Calculated properties

| formula | method | remark | shortest interfacial Br–Sc bond, adsorbate Br to surface Sc [Å] | adsorbate Br–H bond length [Å] |
|---|---|---|---|---|
| HBr* on ScSi(010) (Sc/Si termination, cell with c < a < b) | rev-vdW-DF2 | some starts fell apart, so it may be short-lived | 3.05 | 1.50 |